Within DD-RSH-CAM, a Se vacancy in MgZnSe2 (R3m) (3a site at (0, 0, 0.13)) is found to have a transition level above valence band (+2/0) of 2.31 eV, a transition level below conduction band (+2/0) of 1.26 eV, a transition level above valence band (0/-1) of 3.32 eV, a transition level below conduction band (0/-1) of 0.25 eV, a transition level above valence band (-1/-2) of 3.53 eV and a transition level below conduction band (-1/-2) of 0.04 eV.
Zn-site Li in kesterite-type Ag2ZnGeSe4 was studied in r2SCAN with HSE06 band edges, where its transition level above valence band (0/-1) equals 0.04 eV and its transition level below conduction band (0/-1) equals 1.21 eV.
Within r2SCAN, Ge on Zr's site next to a vacancy of O in monoclinic ZrO2 (P21/c) is found to have a transition level above valence band (+2/0) of 2.33 eV, a transition level above valence band (0/-1) of 3.35 eV and a transition level above valence band (-1/-2) of 3.86 eV.
Within DD-RSH-CAM, the Al self-interstitial in tricalcium aluminate (I4/mmm) (remark: further charges may be stable) is found to have a transition level above valence band (+3/+2) of 4.50 eV, a transition level below conduction band (+3/+2) of 1.39 eV, a transition level above valence band (+2/+1) of 4.85 eV and a transition level below conduction band (+2/+1) of 1.04 eV.
Interstitial H in Au(SeO3)Cl (P-1) was studied in DD-RSH-CAM, where its transition level above valence band (+1/0) equals 2.28 eV and its transition level below conduction band (+1/0) equals 1.66 eV.
Ga-site In neighboring Ga-site Ti in monoclinic gallium oxide was studied in r2SCAN, where its transition level above valence band (+1/0) equals 3.01 eV.
Ca-site Ag in orthorhombic calcium hydride was studied in r2SCAN with HSE06 band edges (remark: further charges may be stable), where its transition level above valence band (+3/+1) equals 1.35 eV, its transition level below conduction band (+3/+1) equals 2.71 eV, its transition level above valence band (+1/-1) equals 1.66 eV and its transition level below conduction band (+1/-1) equals 2.39 eV.
Hf-site Si neighboring a Hf vacancy in monoclinic hafnium oxide was studied in HSE06 (remark: Si_Hf–v_Hf(-4) may not be converged; Si_Hf–v_Hf can rearrange into a lower defect), where its transition level above valence band (-3/-4) equals 1.78 eV and its transition level below conduction band (-3/-4) equals 3.90 eV.
Ti-site Ta in BaTi2F10 (C2/c) was studied in DD-RSH-CAM (remark: further charges may be stable), where its transition level above valence band (+1/0) equals 7.05 eV and its transition level below conduction band (+1/0) equals 2.78 eV.
Within r2SCAN with HSE06 band edges, La on Ca's site in Ca4GeN4 (P21/c) (site 4e at 0.05 0.08 0.38) is found to have a transition level above valence band (+1/0) of 2.43 eV and a transition level below conduction band (+1/0) of 0.02 eV.
Interstitial Hg in Hg4BeSe5 (I-4) was studied in r2SCAN+rVV10 with HSE06 band edges (remark: further charges may be stable), where its transition level above valence band (+2/+1) equals 0.61 eV, its transition level below conduction band (+2/+1) equals 0.01 eV, its transition level above valence band (+1/0) equals 0.62 eV and its transition level below conduction band (+1/0) equals 0.00 eV.
Within DD-RSH-CAM, Y on Li's site in KLiYF5 (P21/c) is found to have a transition level above valence band (+2/+1) of 10.49 eV, a transition level below conduction band (+2/+1) of 3.20 eV, a transition level above valence band (+1/0) of 10.77 eV, a transition level below conduction band (+1/0) of 2.91 eV, a transition level above valence band (0/-1) of 12.03 eV and a transition level below conduction band (0/-1) of 1.65 eV.
K-site Pm in tetragonal potassium bifluoride was studied in HSE06 (remark: 4f levels left out), where its transition level above valence band (+2/0) equals 7.41 eV and its transition level below conduction band (+2/0) equals 1.98 eV.
Within HSE06, Zn-site Ag neighboring Zn-site Sn in wurtzite zinc oxide (P6_3mc) is found to have a transition level above valence band (+2/+1) of 0.41 eV and a transition level below conduction band (+2/+1) of 2.12 eV.
S-site P in RhSnS (P2_1/c) was studied in r2SCAN with HSE06 band edges, where its transition level above valence band (0/-1) equals 0.01 eV and its transition level below conduction band (0/-1) equals 0.55 eV.
Within r2SCAN with HSE06 band edges, Al-site B in alpha-alumina is found to have a transition level above valence band (+1/0) of 1.87 eV, a transition level below conduction band (+1/0) of 6.22 eV, a transition level above valence band (0/-1) of 7.04 eV, a transition level below conduction band (0/-1) of 1.06 eV, a transition level above valence band (-1/-2) of 7.17 eV and a transition level below conduction band (-1/-2) of 0.93 eV.
An Ag vacancy in AgMg2GaS4 (I-42m) was studied in r2SCAN with HSE06 band edges (remark: further charges may be stable), where its transition level above valence band (0/-1) equals 0.57 eV and its transition level below conduction band (0/-1) equals 2.70 eV.
Se-site F in Ba2SeS (R-3m) was studied in r2SCAN+rVV10 with HSE06 band edges (remark: further charges may be stable), where its transition level above valence band (+1/0) equals 2.87 eV and its transition level below conduction band (+1/0) equals 0.04 eV.
Within r2SCAN, a substitutional P impurity neighboring a substitutional S impurity in silicon-I is found to have a transition level above valence band (+1/0) of 0.72 eV.
Within HSE06, a Sn vacancy in orthorhombic magnesium tin nitride (remark: further charges may be stable) is found to have a transition level above valence band (+4/+3) of 0.03 eV, a transition level below conduction band (+4/+3) of 2.24 eV, a transition level above valence band (+3/+2) of 0.42 eV, a transition level below conduction band (+3/+2) of 1.85 eV, a transition level above valence band (+2/0) of 1.43 eV and a transition level below conduction band (+2/0) of 0.84 eV.
Within r2SCAN+rVV10 with HSE06 band edges, Cl-site S in octachloronaphthalene (P2_1/c) (4e site (0.47, 0.5, 0.16)) is found to have a transition level above valence band (0/-1) of 1.70 eV and a transition level below conduction band (0/-1) of 1.21 eV.
P-site C in CuPt-ordered Ga2AsP (R3m) was studied in r2SCAN with HSE06 band edges, where its transition level above valence band (0/-1) equals 0.04 eV and its transition level below conduction band (0/-1) equals 1.81 eV.
Within HSE06, Cl on O's site in GaVO4 (C2/m) (site 4i at 0.14 0 1.0) (remark: further charges may be stable) is found to have a transition level above valence band (+1/0) of 2.02 eV and a transition level below conduction band (+1/0) of 1.69 eV.
Al-site Mg in GaAlSb2 (I-42d) was studied in r2SCAN+rVV10 with HSE06 band edges, where its transition level above valence band (0/-1) equals 0.02 eV and its transition level below conduction band (0/-1) equals 1.39 eV.